With B2GP-PLYP-D3(BJ)//ωB97X-D3(BJ), we obtain for the gas-phase dissociation YCp2H → YCpH + Cp (remark: not checked against measurements) a BDE(0 K) of 4.78 eV.
With PBEsol ΔSCF on r²SCAN+rVV10 geometries, we obtain for a surface Al atom (bonded to 4 O and F, and to O of the adsorbate; 1.7 Å below the adsorbate-free surface's top heavy atom) beside intact adsorbed hexafluoroacetylacetone (enol) on amorphous Al2O3 with 7.2 F atoms/nm² (surface coverage 0.90 nm⁻²) (remark: its lab check passed, but had no case like this; one small patch, and a learned potential made the glass; the surface is metastable, as it has a lower form; its calibration, in a metal, may not carry over) an Al 2p3/2 BE (vs. E_vac of the adsorbate-free surface, one-point calibration to experiment) of 81.58 eV.
Calculations on the reaction SiH3(g) + H* → SiH4(g) (abstraction by a radical) at a surface C atom on H-covered diamond(001)-2×1 (1.01 nm² cell) with rev-vdW-DF2//r²SCAN+rVV10 (remark: r2SCAN+rVV10 missed its lab check on barriers) yield an E_a from the adsorbed state of 0.69 eV, a ΔE‡ measured from the infinitely separated reactants of 0.52 eV, a reverse barrier from the adsorbed products of 0.10 eV and an overall barrier height, largest energy difference between any state and a later, higher one, counting desorption of 0.81 eV.
Calculations on the gas-phase proton-transfer reaction MoO2(OH)Br + H2O → MoO2(OH)2 + HBr with ωB97M-V//ωB97X-D3(BJ) (remark: this method missed its lab check on activation energies) yield a 298 K activation enthalpy for the singlet channel measured from the separated-reactant asymptote of 43.2 kJ/mol.
Calculations on an O vacancy near the interface of SiO2 on Si3N4 (model 2) (3.2 Å into the amorphous SiO2 from interface 1, at a site bonded to 2 Si) with HSE06 (remark: one site in one model) yield a net spin moment of the cell at charge 0 of 0.00 Bohr magnetons and a closest Si–Si distance across the vacancy at charge 0 of 2.52 Å.
With HSE06, we obtain for S on C's site next to interstitial N in 4H-SiC [P63mc] (on the hexagonal site of C, net spin 0 μB at charge +1 and 1 μB at charge 0, in a metastable form at charge 0) (remark: one charge is never the lowest (negative U)) a (+/0) thermodynamic transition level above the valence band edge of 2.94 eV and a (+/0) thermodynamic transition level below the conduction band edge of 0.20 eV.
Calculations on Ni on the Ti site at the (131) twin boundary in C54 TiSi2 (on the Ti site 0.4 Å from the boundary plane, 1 solute atom per 0.73 nm², a < b < c setting) with r2SCAN (remark: not checked against measurements) yield an E_seg relative to a substitutional site in bulk TiSi2 (negative if bound) of 0.09 eV.
Calculations on Zn2SnO4 (P4122) with 12.5% Al substitution for Zn (3.1×10²¹ cm⁻³) (ordered array of neutral impurities, 6 nearest-neighbor O, pure host's r2SCAN lattice, spin-orbit coupling neglected) with TASK on r²SCAN geometries (remark: the same calculation in HSE06 missed its lab check) yield a calculated carrier-induced bandgap shift at matched electron density (undoped host, uniform neutralising background) of -0.104 eV, an upward shift of the absorption onset energy (pristine host, same electron density, uniform neutralising background) of 1.738 eV, an optical effective mass m*_opt of the dopant-free host with as many extra electrons and a uniform neutralizing background of 0.605 mₑ and an unscreened Drude plasma energy with the dopants replaced by jellium at the same free-electron density of 2.65 eV.
Calculations on the encounter complex for gas-phase conversion of SiBr4 and Al(C2H5)3 into SiBr3CH2CH3 and Al(C2H5)2Br by ligand exchange (spin singlet) with ωB97X-D3(BJ) yield an entropy difference ΔS vs. free reactants (298 K, 1 bar) of -170.6 J/(mol K) and a q_Hirshfeld (first reactant fragment) of 0.26 e.
With B3LYP-D4/C-PCM, we obtain for the cleavage of the W–O bond by aqueous F⁻ in the WO2(OH)-OWO2OH cluster model of WO3 (2 additional explicit water molecules, 1 M etchant, pathway in which the metal first binds the incoming group) (remark: this method missed its lab check; the metal has fewer neighbors than in many solids, so may react far more easily than its film; the metal may hold too few waters; ωB97M-V's barriers on metals are below measured ones; forms with a further bridge, which can be much lower, were left out) a ΔG at 25 °C from the lower to the upper of the two points defining the ωB97M-V barrier of 39.8 kJ/mol.
Calculations on an O atom (bonded to 3 Ga; 3.13 Å from the defect) at an O vacancy (charge 0; the missing O was bonded to 1 In and 2 Ga; nearest metals Ga at 1.8 Å, In at 1.8 Å, Ga at 2.6 Å, Ga at 3.3 Å and Ga at 3.3 Å) in a-In–Ga–Zn–O with cation ratio In:Ga:Zn = 1:4:1 with LAK on r²SCAN geometries (remark: such values missed their lab check; a learned potential made the glass) yield an electric quadrupole coupling constant C_Q of the O-17 nucleus of 3.47 MHz.
With r²SCAN+rVV10, we obtain for an α-PbO2-type TiO2 supercell (16 formula units) containing 1 Ce on the Ti sublattice (vanishing stress tensor) (remark: this method missed its lab check; the rutile cell can't hold a distortion that may lower it; these methods wrongly put other TiO2 phases below rutile; the α-PbO2-type cell's phonons weren't tested) a relative energy (rutile = 0) of -50.2 meV per formula unit.
With r²SCAN+rVV10, we obtain for an N atom (in C12H31GaN3; bonded to H, 2 C and Ga; donating an H bond to O) of reacted Ga(NEt2)3 (turned into C12H31GaN3 (with H from the slab, on O)) on low-cristobalite SiO2 (101) facet terminated by single silanols at 4.9/nm² (surface coverage 0.61 nm⁻²) (remark: other products may be lower) an internuclear distance of the nitrogen-hydrogen bond of 1.02 Å, an internuclear distance of the nitrogen-carbon bond of 1.49 Å, an internuclear distance of the nitrogen-gallium bond of 2.10 Å, a H···acceptor distance of the hydrogen bond donated to O of 2.29 Å and a vertical position with respect to the top non-H surface atom prior to adsorption of 2.0 Å.
Calculations on a substitutional Ir atom in the topmost atomic layer of the stepped Rh(211) surface with RPBE on rescaled rev-vdW-DF2 geometries (remark: the same calculation in rev-vdW-DF2 missed its lab check on pure metals) yield an Ir-for-Rh substitution energy vs. solid iridium and rhodium of 0.26 eV and an E_segr from a like site at 4.5 Å depth to this site (negative if exothermic) of 0.34 eV.
With r2SCAN, we obtain for a Ga atom (neighbours O at 1.89, 1.90 and 1.92 Å; H at 1.54 Å; nearest metal Ga at 3.10 Å; 1.54 Å from the defect) at interstitial H (charge -1; as H on metal; nearest metals Ga at 1.5 Å, In at 2.5 Å, Ga at 2.8 Å, Ga at 2.9 Å and Ga at 3.2 Å) in a-In-Ga-O (cation ratio In:Ga = 1:5) (remark: such values missed their lab check; a learned potential made the glass; usually not the lowest form at this charge; the sign means little, as η is near 1) a ⁷¹Ga QCC (C_Q) of 35.1 MHz and an electric field gradient asymmetry parameter of 0.89.
Calculations on a bilayer of WSSe (S-W-Se from the bottom) on WSSe (Se-W-S from the bottom) in AbA AbA stacking (under a vertical pressure of 8 GPa, sites lettered from the bottom, anions in capitals) with HSE06-D3(BJ) on r²SCAN+rVV10 geometries (remark: not checked against measurements; sensitive to the layer spacing, which this method didn't relax) yield a GSFE (enthalpy) w.r.t. AbA BcB stacking of 405.94 meV per unit cell.
With rev-vdW-DF2, we obtain for the reaction Al(CH3)2Cl* → Al(CH3)Cl* + CH3* on Al-terminated Al3Ta(110) precovered with 8.6 CH3O per nm² (1.4 nm² cell) (remark: the layer has a lower arrangement that the search missed; the surface itself rearranges; the layer rearranges into a higher form than its reference, and a lower one may exist) an Al-C bond length in the transition state (breaking bond) of 2.38 Å, a ν‡ (magnitude of the imaginary frequency, fixed slab) of 354 1/cm, a net QTAIM charge on the adsorbate in the transition state of 0.06 e and a ZPE(TS) − ZPE(reactant state) of 0.00 eV.
Calculations on the aqueous conversion of [Zr(C5H7O2)2(OH)2] (octahedral, singlet, ligand bound by 4 carbonyl O) to [Zr(C5H7O2)2(OH)2(H2O)] (pentagonal bipyramidal, singlet, ligand bound by 4 carbonyl O) (balanced by liquid water; ligand, in any protonation state: acetylacetonate) with ωB97M-V/SMD//B3LYP-D4 with 12 explicit outer waters and a learned potential's vibrations (remark: not checked against measurements; unsure by about 10 kJ/mol) yield a ΔG⦵ at 25 °C of 0.0 kJ/mol.
Calculations on Si_i in amorphous W50Si20N30 (largest interstitial voids as initial sites, relaxed, arithmetic mean over sites) with PBEsol on r²SCAN geometries (remark: not checked against measurements; a learned potential made the glass; the glass settled further at some sites) yield a heat of solution relative to bulk Si of 0.24 eV.
Calculations on an O vacancy (charge 0; 2.0 Å into the amorphous SiO2 from the interface; nearest its centre are Si at 1.4 Å, Si at 1.6 Å and O at 2.3 Å) in a stack of interface model of monoclinic HfO2(001) on a-SiO2 with PBEsol on HSE06 geometries (remark: atoms' shifts narrowly missed their lab check; one small model of the interface) yield a defect-induced initial-state Si 2p CLS of a single atom at 1.4 Å from the centre of the defect of -0.49 eV, a defect-induced initial-state Si 2p CLS of a single atom at 1.6 Å from the centre of the defect of -0.49 eV, an initial-state O 1s core-level shift (CLS) in binding energy due to the defect for a single atom at 2.3 Å from its centre (lower in value of 2 inequivalent sites there) of -0.49 eV, an initial-state contribution to the defect-induced O 1s binding-energy shift ΔE_B of an individual atom 2.3 Å from the defect center (algebraically higher of 2 distinct shifts at that distance) of -0.37 eV, a defect-induced initial-state O 1s CLS of a single atom at 2.4 Å from the centre of the defect of -0.14 eV and an initial-state O 1s core-level shift (CLS) in binding energy due to the defect for a single atom at 2.6 Å from its centre (lower in value of 2 inequivalent sites there) of -0.15 eV.
With RPBE//rev-vdW-DF2, we obtain for an adlayer of MeCp on Ir(100) (1.19 nm² cell) (remark: not checked against measurements; a forced packing, past saturation) a ΔE_f per adsorbate at 4.2 nm^-2 vs. CH4(g) and H2(g), mean of 7.41 eV.
With r²SCAN with HSE06 band edges, we obtain for a substitutional F impurity at the As site in Al8SbAs7 [F-43m] (ordered alloy, 24g Wyckoff site, 4-fold Al coordination, average bond length 2.47 Å) a (2+/0) thermodynamic transition level above the valence band edge of 0.61 eV and a (2+/0) thermodynamic transition level below the conduction band edge of 1.04 eV.
With PBEsol, we obtain for the band of the C-H stretch of CH3 bonded to N (the 4th highest in wavenumber of 4 such; one mode per cell) at the reacting site after the step Hf(NMe2)4 → Hf(NMe2)3* + NMe2* on Ru(0001), with a quarter layer of O in hcp hollows (2×2) (1.0 nm² cell) (remark: not checked against measurements; the product may have lower forms) an IR band intensity per simulation cell (electric field along the surface normal) of 1.2 km/mol.
Calculations on a Mo atom (bonded to O and 4 Cl) of intact adsorbed MoOCl4 on H-terminated Si(100)-(2×1) (one H per dimer atom) (surface coverage 0.85 nm⁻²) with PBEsol ΔSCF on r²SCAN+rVV10 geometries (remark: not checked against measurements; partly dissociated, with a bond stretched by over 18%; at best metastable, as a reacted form is lower; a bond of the surface opens; less sure, as electrons probably drifted into a level that the hole pulls down; about the mean of a spin-split line; less sure for a transition metal in a compound) yield a Mo 3d5/2 core-level binding energy shift ΔE_B referenced to Mo coordinated by O and 4 Cl in the free MoOCl4 molecule of -4.83 eV.